Calculated properties

Q: What does RPBE//r2SCAN+rVV10 give for the etch reaction Ni(s) + Htfac(g) → Ni(tfac)(g) + 0.5 H2(g) (tfac = trifluoroacetylacetonate) of solid nickel [Fm-3m] (remark: only r2SCAN+rVV10 has a lab check's verdict)?
A: The overall reaction energy per removed atom is 2.09 eV.